First-principles data

| formula | symmetry | functional | result | measured |
|---|---|---|---|---|
| copper difluoride | I4$_1$/amd, No. 141 | r2SCAN | computed band gap 1.1 eV | - |
| Cu$_3$CaGe$_4$O$_{12}$ | Im$\bar{3}$, No. 204 | r2SCAN | modulus of rigidity 140 GPa; Young's modulus (Y) 350 GPa | - |
| CrNb11O12 | I4/mmm | r2SCAN | volume 12 Å³ per atom | - |
| WSc | P2/c, No. 13 | r2SCAN | calculated density 9.31 g/cm³; energy relative to the most stable decomposition products 171 meV per atom; cohesive energy E$_c$ 5.83 eV/atom; total DOS at the Fermi energy 0.77 per eV per atom | - |
| Al$_2$Au$_2$FeLi | P$\bar{3}$m1, No. 164 | r2SCAN | volume 15 Å³ per atom | - |
| silver metaantimonate | Pn$\bar{3}$, No. 201 | r2SCANh | computed band gap 1.7 eV | AgSbO3 (phase not stated): band gap = 2.58 eV |
| PtLaSb | F$\bar{4}$3m, No. 216 | r2SCAN | modulus of rigidity 28 GPa; Young's modulus (Y) 75 GPa | - |
| Cr$_5$Te$_6$ (10$\bar{1}$0) | P$\bar{3}$1m, No. 162 | r2SCAN | electron work function 4.7 eV | - |